Calculated properties

r²SCAN+rVV10 predicts that a surface Mo atom (bonded to 10 Mo, and to C of the adsorbate; 0.1 Å above the adsorbate-free surface's top heavy atom; one of 2 alike) beside intact adsorbed CH2 on bare Mo(110) surface (surface coverage 0.89 nm⁻²) has a shortest bond length Mo-Mo of 2.69 Å, a longest bond length Mo-Mo of 3.15 Å and a bond length Mo-C (to the adsorbate) of 2.38 Å.